DFT results

| Formula | Symmetry | Case | Functional | Remark | Result | expt. |
|---|---|---|---|---|---|---|
| tetragonal TlCuO | I4̄m2 | temperature: 300 | Boltzmann equation in r2SCAN+U | - | r2SCAN+U BTE mode-averaged phonon linewidth normalized by frequency at 300 K 8.09 % | - |
| trigonal ZrMoTeSeS₂ | P3̄m1 | temperature: 300, bands: hse06, doping: 20 | r2SCAN's bands fitted to HSE06's (with spin-orbit coupling) | - | E_g used (HSE06+SOC, < 0 for band overlap) 0.14 eV | - |
| CaSb2S4 | Pnma | (101) surface | r2SCAN+rVV10 | perhaps lowered by a distortion | γ_surf 0.45 J/m^2 | - |
| rhombohedral CoNi₄Be₈ | R3̄m | - | r2SCAN | - | rigidity modulus 102 GPa; Young's modulus 256 GPa | - |
| BaPt3O4 | Pm-3n | - | r2SCAN, intrinsic part, bands filled at 300 K | - | r2SCAN SHC 62 ħ/e S/cm; r2SCAN spin Hall conductivity with spin polarization parallel to the spin current 0 ħ/e S/cm | - |
| tetragonal HgZnGeS₄ | I4̄ | - | r2SCAN | - | calculated E_g^dir 1.83 eV | - |
| orthorhombic TlIn₃Te₃ | Pnnm | - | HSE06 | - | calculated band gap 0.81 eV | - |
| bixbyite Al₂O₃ | - | - | DD-RSH-CAM | - | calculated band gap 9.33 eV | Al2O3 (sapphire, R-3c): band gap = 9.0 eV (300 K) |
| orthorhombic KGeNbO₅ | Pna2₁ | - | r2SCAN | - | electronic contribution to the dielectric constant from r2SCAN 3.47 | - |
| trigonal In₂GaSiS₃ | P3̄m1 | - | HSE06+D3 | - | calculated E_g^dir 1.64 eV; calculated band gap including spin-orbit coupling 1.64 eV; theoretical density 4.32 g/cc; energy above the lowest-energy combination of other phases 55 meV atom⁻¹ | - |
| triclinic LaBiTc₂O₁₀ | P1 | gap: HSE06, wavelength: 589, thickness: 500 | r2SCAN with independent particles and HSE06's gap, where absorption reaches 1 per μm | by direct transitions alone, 0.04 eV above the indirect gap | absorption onset (α = 1 μm⁻¹) 3.42 eV | - |
| Y5Ni2Rh3 | R-3m | - | r2SCAN | the magnetic order is undecided | magnetic moment 0.00 μB/atom | - |
| monoclinic Na₂ZnSnGe₄ | Cc | - | r2SCAN | - | E_f -0.12 eV atom⁻¹ | - |
| cubic PtSiS | P2₁3 | temperature: 300 | HSE06 | - | largest eigenvalue of the κ_l tensor at 300 K (HSE06 + BTE) 46.90 W/m-K; mean lattice contribution to the thermal conductivity at 300 K with all elements monoisotopic (Boltzmann equation, HSE06) 48.28 W/m-K; fraction of the scattering of heat-carrying phonons arising from four-phonon (4ph) processes in an HSE06 Boltzmann transport calculation at 300 K 3.1 %; Λ at κ_cum/κ_L = 0.5 (HSE06 phonon BTE, 300 K) 262.2 nm; lattice contribution to the a-axis thermal conductivity at 300 K (HSE06 + BTE) 46.90 W/m-K; phononic thermal conductivity κ_ph parallel to the crystallographic b axis at 300 K from the BTE at the HSE06 level 46.90 W/m-K | - |
| orthorhombic YMg₃Hf₁₂C₄N₁₂ | Fmm2 | - | r2SCAN | - | V/N 11.8 Å³ per atom | - |
| tetragonal LiGa₂Al | P4/mmm | (110) face | r2SCAN | - | γ_surf 0.77 J/m^2 | - |
| LiMg3Ti2B12 | P6mm | - | r2SCAN | - | rigidity modulus 139 GPa; Young's modulus 323 GPa | - |
| rhombohedral AgZn₃ | R3̄m | - | r2SCAN | - | rms Fermi velocity 12.54 10⁵ m/s; plasma energy along the a direction 8.76 eV; plasma frequency along the b axis 8.76 eV; ħω_p,c 8.52 eV | - |
| orthorhombic ScTc₂SiC | Cmcm | - | r2SCAN | - | energy above the lowest-energy combination of other phases 46 meV atom⁻¹; DOS at the Fermi level 0.58 per eV per atom | - |
| monoclinic Bi₁₇As₂ | C2/m | - | r2SCAN+rVV10 | - | bulk modulus K 34 GPa | - |
| monoclinic LiMg₆Ga₂AlTe₉ | P2/c | - | r2SCAN+rVV10 with independent particles and HSE06's gap, at long wavelengths | - | long-wavelength birefringence in the independent-particle approximation 0.093; index of refraction n(λ → ∞) at the independent-particle level 2.51 | - |
| monoclinic HfV₃O₈ | Pc | temperature: 300 | HSE06 | without scattering by spins | largest eigenvalue of the κ_l tensor at 300 K (HSE06 + BTE) 4.39 W/m-K; mean lattice contribution to the thermal conductivity at 300 K with all elements monoisotopic (Boltzmann equation, HSE06) 3.69 W/m-K; lattice contribution to the a-axis thermal conductivity at 300 K (HSE06 + BTE) 3.54 W/m-K; phononic thermal conductivity κ_ph parallel to the crystallographic b axis at 300 K from the BTE at the HSE06 level 3.15 W/m-K; lattice thermal cond. κ_latt ∥ c (T = 300 K, HSE06, Boltzmann eq.) 4.38 W/m-K | - |
| Zr3Hg | Pm-3n | - | r2SCAN | - | theoretical density 9.04 g/cc; energy above the lowest-energy combination of other phases -72 meV atom⁻¹; atomisation energy per atom 4.59 eV atom⁻¹; DOS at the Fermi level 0.73 per eV per atom | - |
| triclinic Bi₂FeGaO₆ | P1 | - | r2SCAN+U | - | calculated E_g^dir 2.55 eV; calculated band gap including spin-orbit coupling 2.30 eV | - |
| monoclinic Ba₂AuSn₁₆ | C2/m | - | r2SCAN | - | theoretical density 5.64 g/cc; atomisation energy per atom 3.35 eV atom⁻¹; DOS at the Fermi level 0.167 per eV per atom | - |
| rhombohedral MgGe(BO₃)₂ | R3̄ | - | HSE06 | - | calculated band gap 6.66 eV | - |
| Y11Fe12C18 | Pmm2 | - | r2SCAN+DMFT at 600 K with a fixed double counting | - | resistivity change with the assumed scattering rate scaled by 0.1 21 %; paramagnetic-state electron thermal conductivity at 600 K from dynamical mean-field theory 6.3 W/m-K | - |
| cubic MgPtIn | F4̄3m | - | r2SCAN | - | V/N 21.0 Å³ per atom | - |
| triclinic Li₅Ta₃O₁₀ | P1̄ | - | HSE06 | - | calculated band gap 5.50 eV | - |
| stannite CuZn2GaSe4 | I-42m | - | r2SCAN+rVV10 | - | bulk modulus K 70 GPa | - |
| TiPt6Sn | P4/mmm | - | r2SCAN with the coupling to phonons | - | r2SCAN Sommerfeld coefficient 5.85 mJ/(mol K²) | - |
| MgAs2Te4 | R-3m | temperature: 300, bands: hse06, carriers: electrons, doping: 19 | strained cells' stresses (r2SCAN+rVV10) | - | longitudinal (P-wave) modulus fed into AMSET 64 GPa | - |